Task: estimate the RPBE//rev-vdW-DF2 result for CCHCHCHCHC* dissociation to CHCHCHC* + CHC* on Si-terminated TiSi2 (C54) (111) (remark: not checked against measurements; the surface itself rearranges).
Answer: ΔE_rxn (species adsorbed separately) 0.52 eV

Task: estimate the r2SCAN+rVV10 result for the reaction ZnEt* → Zn* + Et* (further dissociation; following ZnEt2 → ZnEt* + Et*; the grafted Zn is bonded to three Ir of the surface) on clean (111) surface of Ir (in-plane supercell area 1.02 nm²).
Answer: change in activation barrier due to zero-point energy -0.02 eV and ZPE(final state) − ZPE(initial state) 0.00 eV

Task: estimate the harmonic transition-state theory on RPBE//rev-vdW-DF2 result for cyclo[C(C)CCC(C)CHCH](ads) → CCCHCHC(C)CC(ads) on Ru(10-15).
Answer: log10 of the forward rate constant in s⁻¹ at 200 °C 2.7, log10 of the forward rate constant in s⁻¹ at 300 °C 4.7, log10 of the forward rate constant in s⁻¹ at 400 °C 6.0 and log10 of the reverse rate constant in s⁻¹ at 300 °C -1.3

Task: estimate the rev-vdW-DF2 with spin-orbit coupling result for a 5-layer stack of H-MoTe2 in AbA BcB AbA BcB AbA stacking (stacking order: bottom → top, anions: uppercase) (remark: not checked against measurements).
Answer: VB edge position at K relative to E_vac on the upper side -4.889 eV, fraction of the VBM state localized on layer 1 from the bottom 1 %, fraction of the VBM state localized on layer 2 from the bottom 48 %, fraction of the VBM state localized on layer 3 from the bottom 2 %, fraction of the VBM state localized on layer 4 from the bottom 48 % and fraction of the VBM state localized on layer 5 from the bottom 1 %

Task: estimate the HSE06-D3(BJ)//r2SCAN+rVV10 result for butylamine adsorbed on amorphous SiO2 with 4.1 OH per nm² (1.45 nm² cell) (remark: not checked against measurements; one patch of a glass that a learned potential made; the slab has a lower form).
Answer: adsorption energy of the intact molecule, negative when bound -1.35 eV

Task: estimate the r2SCAN+rVV10 result for the reaction Al* + 3 F* + Ga(NMe2)3(g) → Al vacancy + AlF2(NMe2)(g) + GaF(NMe2)2(g) at a top Al atom (originally bonded to 4 F and 2 O) on AlOF (amorphous) (reconstructed surface, 1.39 nm² cell) (remark: this method missed its lab check on which materials etch; one site of one small amorphous model).
Answer: overall reaction energy per atom removed 5.74 eV

Q: What does LAK + Boltzmann transport with a constant mean free path give for CaPd2P2 in I4/mmm (r2SCAN structure) (remark: not checked against measurements)?
A: The orbital MR (B ⊥ I, Bλ = 100 T nm, three-axis average) is 0.26 %, the orbital MR (B ⊥ I, Bλ = 1000 T nm, three-axis average) is 13 %, the orbital Δρ/ρ (B ∥ I, three-axis average, Bℓ = 100 T nm) is 0.21 % and the orbital Δρ/ρ (B ∥ I, three-axis average, Bℓ = 1000 T nm) is 12 %.

Q: What does r²SCAN give for ruthenium diffusing by the vacancy mechanism in Hf in P6_3/mmc (substitutional on the Hf site, paired with V_Hf)?
A: The magnetic moment of Ru at the transition state is 0.0 Bohr magnetons, the relaxation volume at the saddle point is -14.9 Å^3 and the closest Ru-Hf contact in the saddle-point configuration is 2.47 Å.